Calculated properties

diamond cubic silicon, Pt_Si-Li_i complex, charge -1, spin 1, about Cs symmetry, nucleus: Pt with 4 Si at 2.32 to 2.35 Å and 1 Li at 2.45 Å, part of the defect and with the most spin
functional: r2SCAN on HSE06 geometries
remark: transition-metal guests' couplings missed their lab check; the ground state is unsure; sensitive to the k-mesh; much of the isotropic part may be the PAW potential's error; rough, as it's sensitive to the k-mesh; the orbital term is left out, and may be large; in a test radical the isotropic part was over 25% off the all-electron value
isotropic hfcc for ¹⁹⁵Pt: -61.5 MHz

ZrCpCl3 adsorbed on Si-terminated ZrSi2(021) (axes c < a < b)
functional: detailed balance with unit sticking on rev-vdW-DF2
remark: this method missed its lab check on binding energies
log₁₀ of the desorption rate coefficient in s⁻¹ at 200 °C: 2.5
log₁₀ of the desorption rate coefficient in s⁻¹ at 300 °C: 5.2
log₁₀ of the desorption rate coefficient in s⁻¹ at 400 °C: 7.1

wurtzite ZnO(10-10), initially bare, with O replaced by 2 Cl at 0.7 per nm², recoil ejection of ZnCl from the surface, E_kick = 7.225 eV away from the surface along its normal, on ZnCl as a whole incl. bridging ligands, single run, 2 Zn-O, 1 Zn-Cl and 1 Cl-Zn anchoring bonds, Zn 1.71 Å below the topmost atom, 1.34 nm² cell, 0 K, fragment tracked as kicked atoms with attached ligands, dissociated ones removed
functional: r2SCAN molecular dynamics
remark: may be off, as the trajectory didn't conserve energy well
sum of the atomic-sphere magnetic moments of the departing fragment at 15.16 fs: 0.00 Bohr magnetons
sum of the atomic-sphere magnetic moments of the departing fragment at 31.61 fs: 0.00 Bohr magnetons
sum of the atomic-sphere magnetic moments of the departing fragment at 49.61 fs: 0.00 Bohr magnetons
sum of the atomic-sphere magnetic moments of the departing fragment at 70.61 fs: 0.00 Bohr magnetons
sum of the atomic-sphere magnetic moments of the departing fragment at 103.6 fs: 0.00 Bohr magnetons
sum of the atomic-sphere magnetic moments of the departing fragment at 157.6 fs: 0.00 Bohr magnetons

excess Au atom in non-crystalline Pd80Si20, initially placed in the largest voids and relaxed, averaged over sites
functional: PBEsol on r2SCAN geometries
remark: not checked against measurements; a learned potential made the glass; other atoms move most in some hops
saddle-point energy of the lowest-barrier hop relative to bulk Au: 1.54 eV

Al substituting for Ru at the coincidence interface of RuAl(110) with O-terminated α-quartz SiO2(0001), one antisite atom per 1.26 nm², matched at 10:6 surface cells, rotated by 0°, SiO2 strained by 1.1% and -1%
functional: RPBE
remark: not checked against measurements; an idealized interface, with no sites tried inside the SiO2; the partner has distorted; the host has moments that may be an artifact; the interface was relaxed in a higher electronic state
energy of the solute at its most stable segregation site minus that on a substitutional site in bulk RuAl: -2.14 eV

AlN(10-10) passivated with one NH2 group on every outermost Al and one H atom on every outermost N, band of the antisymmetric N-H stretch of NH2 bonded to Hf (2 modes per cell) at the reacting site before the step N-H* + N-Hf(NH2)3* → (N)2Hf(NH2)2* + NH3 (earlier: HfCl4 binds at N-H and loses Cl as HCl, then NH3 replaces the grafted group's Cl with NH2, releasing HCl (three times)), A_cell = 0.9 nm²
functional: rev-vdW-DF2
intensity-weighted band centre (harmonic): 3467 cm-1

interstitial H near the interface of amorphous HfO2 on monolayer WSe2, 0.4 Å into the monolayer WSe2 from interface 2, bonded to 1 O at charge +1, bonded to 2 Hf at charge -1
functional: HSE06+D3(BJ)
remark: one site in one model; one charge is only metastable; its depth differs with its charge; this method missed its lab check; includes rebonding
ΔQ between the relaxed geometries of charge states +1 and -1: 16.7 amu^½ Å

monolayer GaS on a polar monolayer of α-In2Se3-type Ga2Te3, 2×2 on √3×√3 cells, rotated by 30°, the polar layer strained to fit, the polar layer's dipole towards GaS, which lies on its fourfold side
functional: rev-vdW-DF2
remark: not checked against measurements
valence band maximum with respect to the top-surface vacuum level: -4.659 eV
conduction band edge with respect to the vacuum level above the slab: -4.453 eV

Ga_As near the Al2O3/As-terminated GaAs(001) interface, 9.4 Å into the GaAs from interface 2, the lower As-terminated (001) face of GaAs against Al2O3, at a site bonded to 4 Ga, Fermi level at the VBM of GaAs, against α-Ga and grey As
functional: HISS
remark: one site in one model; not converged with the cell's size; a hybrid's energy for a metal is a doubtful reference; not checked against measurements
defect formation energy E_f for q = +2: 2.82 eV
defect formation energy E_f for q = +1: 2.65 eV
defect formation energy E_f for q = 0: 2.75 eV
defect formation energy E_f for q = -1: 3.32 eV

SiH3CH3 adsorbed on the CO-precovered Si-terminated Mo3Si(110) surface (3.0 CO/nm²), lateral cell area: 1.35 nm²
functional: rev-vdW-DF2
shortest Si–Mo bond length between adsorbate and surface: 2.67 angstrom
shortest bond from adsorbate Si to surface Si: 2.80 angstrom
shortest H–Mo bond length between adsorbate and surface: 1.81 angstrom
C–H bond length in the adsorbate: 1.10 angstrom
C–Si bond length in the adsorbate: 1.89 angstrom
d_max(Si-H) within the adsorbate: 1.71 angstrom

the reaction Ru(cymene)(chd)* → Ru(cymene)* + chd* on Ru(10-15) precovered with 5.9 CO per nm², 1.69 nm² cell, chd: 1,3-cyclohexadiene, cymene: p-cymene
functional: harmonic transition-state theory on rev-vdW-DF2
remark: this method missed its lab check on clean surfaces' barriers; an adsorbate's ring lies on the surface, and has nearly left its metal; may be too fast, as any rise to the separated fragments isn't counted
log10 of the forward rate constant in s⁻¹ at 200 °C: 7.7
log10 of the forward rate constant in s⁻¹ at 300 °C: 8.7
log10 of the forward rate constant in s⁻¹ at 400 °C: 9.5

Ta (Im-3m), N trapped at a vacancy, N next to 6 Ta, including the vacancy's formation, N taken from NH3 with release of H2
functional: PBEsol on rescaled r2SCAN geometries
remark: not checked against measurements
heat of solution without zero-point correction: 1.28 eV
E_sol incl. r2SCAN ZPE: 0.88 eV

HF attack on a SiH2(GeH3)-GeH3 cluster representing SiGe with Si–Ge bond rupture in aqueous medium, 6 additional explicit waters, etchant concentration 1 mol/L, associative mechanism, alternative to the lowest-energy path located
functional: PBE0-D3(BJ)/SMD//B3LYP-D4
remark: this method missed its lab check; ωB97M-V's barriers for Ge and SiGe are far above those from measured etch rates
activation free energy at 25 °C (largest rise from the reactants or any earlier minimum): 100.9 kJ mol⁻¹

aqueous [Ce(C2H4O7P2)(H2O)4]⁻ ion, roughly pentagonal bipyramidal, doublet, ligand bound by 3 phosphoryl O, protonated at alcohol O; ligand, in any protonation state: 1-hydroxyethane-1,1-diphosphonate
functional: ωB97M-V/SMD//B3LYP-D4 with no outer waters
intrinsic atomic orbital partial charge on cerium: 1.49 e
IAO-based charge of coordinated 1-hydroxyethane-1,1-diphosphonate: -2.97 e
mean IAO partial charge on the H₂O ligands: 0.12 e
net atomic charge of the most positive H from IAO population analysis: 0.429 e
net spin population (α − β) on Ce: 1.01

bare Ti(0001), surface Ti atom (bonded to H and 9 Ti, and to Si of the adsorbate; 0.1 Å above the adsorbate-free surface's top heavy atom) beside the adsorbed product of the step SiH4 → SiH3* + H*, coverage 0.84 per nm²
functional: r2SCAN on r2SCAN+rVV10 geometries
remark: the product may have lower forms
atoms-in-molecules (AIM) charge on Ti in the ground state: 0.51 e
q_Bader(Ti) with the core hole (hole charge included): -0.13 e

aqueous [Y(C6H5O2)(H2O)6]²⁺, dodecahedral, singlet, ligand bound by 1 phenolic O and 1 phenolic OH, protonated at coordinated phenolic O; ligand, in any protonation state: catecholate
functional: B3LYP-D4/C-PCM with 12 explicit outer waters
⟨r(Y–O_phenolic)⟩: 2.308 angstrom
mean bond length from Y to the ligand's phenolic OH: 2.427 Å
average Y–OH₂ bond length: 2.427 angstrom
hydrogen-bond number N_HB (donor: solute, acceptor: outer waters): 12
number of hydrogen bonds donated to the solute by outer-shell water molecules: 4

a Si vacancy near the interface of SiO2 on Si0.75Ge0.25(110) strained to Si, 8.5 Å into the Si0.75Ge0.25 from interface 2, at a site bonded to 1 Ge + 3 Si
functional: HSE06 hybrid DFT
remark: one site in one model
total spin moment in charge state -2: 0.00 Bohr magnetons
shortest Si-Ge internuclear distance across the vacancy with the defect in charge state -2: 2.65 angstrom

initially bare Nb(110), after adsorbing 9.8 H per nm², 0.92 nm² cell
functional: RPBE//r2SCAN+rVV10
remark: r2SCAN+rVV10 missed its lab check on level shifts
work function Φ: 4.22 eV
work function shift with respect to the unmodified surface: -0.16 eV

4H-SiC (P63mc), P on Si's site next to interstitial O, 4H polytype, charge -1, Cs symmetry
functional: r2SCAN meta-GGA
P-O bond distance at the defect site: 1.780 angstrom
total spin magnetic moment: 0 Bohr magnetons

antipolar o-ZrO2 (Pbca) with 6.25% of cation sites occupied by Sr and 12.5% by Ta, zero pressure, one Zr26Ta4Sr2O64 SQS
functional: r2SCAN+rVV10
V per cation: 33.88 Å^3

α-aluminum oxide (R-3c), Ca_Al-Zr_Al complex, charge -1, spin 1/2, about C3 symmetry, nucleus: O with 2 Al at 1.81 to 1.82 Å, 1 Zr at 2.14 Å and 1 Ca at 2.29 Å, 2.14 Å from the atom with the most spin, mean of 3 alike
functional: HSE06 hybrid DFT
a_iso(¹⁷O): -1.34 MHz
A_dip(¹⁷O) (A∥ = A_iso + 2A_dip): -3.00 MHz
¹⁷O NQCC: -3.51 MHz
EFG asymmetry (V_xx − V_yy)/V_zz: 0.51
net spin within the atom's Voronoi cell: 0.033 electrons
net p-electron spin within the atom's projector augmented-wave sphere: 0.007 electrons

gaseous Si(CH2tBu)F3, name: trifluoro(neopentyl)silane
functional: G0W0@ωB97X-D3(BJ)//ωB97X-D3(BJ)
negative of the energy of occupied level 1 relative to vacuum, counted from the highest, degenerate levels grouped: 11.6 eV
negative of the energy of occupied level 2 relative to vacuum, counted from the highest, degenerate levels grouped: 12.1 eV
negative of the energy of occupied level 3 relative to vacuum, counted from the highest, degenerate levels grouped: 13.0 eV
negative of the energy of occupied level 4 relative to vacuum, counted from the highest, degenerate levels grouped: 13.5 eV
negative of the energy of occupied level 5 relative to vacuum, counted from the highest, degenerate levels grouped: 14.3 eV
negative of the energy of occupied level 6 relative to vacuum, counted from the highest, degenerate levels grouped: 14.6 eV

perovskite (BaTiO3)_8 containing 2 Ba-site Ca and 2 Ti-site Hf, unstressed Cm phase, single quasi-random configuration, pseudocubic frame with a ≤ b ≤ c
functional: PBEsol on r2SCAN+rVV10 geometries
remark: this method missed its lab check
ε_∞,aa: 5.53
relative permittivity at optical frequencies for E ∥ b: 5.53
electronic (ion-clamped) permittivity along c: 5.15

adsorbate-free MgO(100), reaction MgCl2* + N2H4(g) → MgCl2(N2H4)* at a top Mg atom (originally bonded to 5 O), A = 1.41 nm² per surface cell
functional: rev-vdW-DF2//r2SCAN+rVV10
remark: not checked against measurements; a state may be metastable
ΔE of ligand uptake: -1.03 eV

ruthenium monosilicide (RuSi) (Pm-3m), Al_i migration
functional: RPBE on r2SCAN geometries
remark: not checked against measurements
activation energy for migration in three dimensions: 1.86 eV
solution energy at the highest saddle point, relative to bulk Al: 7.12 eV
energy of the true interstitial relative to the lowest-energy configuration, in which it occupies a host site: 1.85 eV
interstitial migration energy E_m along a path that never takes a substitutional site: 0.74 eV

In-Ga-Zn oxide (amorphous, 3:2:1 metal atomic ratio), O atom (bonded to 3 In and 1 Zn; 2.69 Å from the defect) at interstitial H (charge +1; as a hydroxyl; nearest metals In at 2.6 Å, In at 2.6 Å, Ga at 2.6 Å, Ga at 2.7 Å and In at 3.0 Å)
functional: LAK on r2SCAN geometries
remark: such values missed their lab check; a learned potential made the glass; the sign means little, as η is near 1
nuclear quadrupole coupling constant C_Q of ¹⁷O: -2.86 MHz

m-ZrO2 (P21/c) with 3.12% N and 3.12% Cl on the anion sublattice, relaxed lattice, Zr32O60N2Cl2 simulation cell
functional: r2SCAN meta-GGA
orientationally averaged static dielectric constant, clamped cell: 20.8
ε_min^S (static, smallest principal value): 17.4
intermediate principal static dielectric constant (strain-clamped): 21.7
largest principal static dielectric constant at fixed strain: 23.4

substitutional Br on one Al site 5.7 Å below the Al-terminated NiAl(100) surface
functional: BEEF-vdW on rescaled rev-vdW-DF2 geometries
remark: the same calculation in rev-vdW-DF2 missed its lab check on pure metals; the clean slab may be magnetic
substitution energy ΔE_sub (Br source: HBr gas minus 0.5 H2, Al sink: solid Al): 4.66 eV

amorphous InGaZnO4 (cooled at 270 K/ps), O atom (of a hydroxyl; neighbours Zn at 2.04 Å (which has 6 O), Zn at 2.06 Å (4 O), In at 2.24 Å (6 O); H at 0.975 Å; 0.98 Å from the defect) at interstitial H (charge +1; as a hydroxyl; nearest metals Zn at 2.4 Å, Zn at 2.5 Å, Ga at 2.6 Å, In at 2.8 Å and Zn at 2.8 Å), 1 eV broadening, energy scale calibrated to ZnO's measured peak
functional: r2SCAN with half a core hole
remark: not checked against measurements; a learned potential made the glass; includes a lasting rearrangement of the glass
maximum cross-section σ_max of the 1st of 3 O K-edge absorption peaks: 1.32 Mb
O K-edge XANES peak height (absolute cross section, 2nd of 3 peaks): 1.25 Mb
O K-edge NEXAFS cross section at the 3rd of 3 maxima: 0.73 Mb

a regular Zn atom (as a self-trapping site) near the interface of amorphous HfO2 on amorphous InGaZn4O7, 6.8 Å into the amorphous InGaZn4O7 from interface 1, at a site bonded to 4 O
functional: HSE06 hybrid DFT
remark: one site in one model
total spin moment in charge state 0: 0.00 Bohr magnetons

Pca2_1 Hf0.5Zr0.5O2 (010) slab in vacuum (6 cation layers), spontaneous polarization along c, Hf/Zr/Hf/Zr plane sequence, top and bottom surfaces each with 2 HF added per 27 Å²
functional: HSE06 on r2SCAN+rVV10 geometries
remark: not checked against measurements; the bare film is only metastable; sensitive to the arrangement of H
ionisation energy minus that of the adsorbate-free film (taken from the bulk valence band edge, mean of both sides): 0.31 eV

gaseous V(SiHCl2)Cl3
functional: ωB97M-V//ωB97X-D3(BJ)
2S+1 (ground state): 2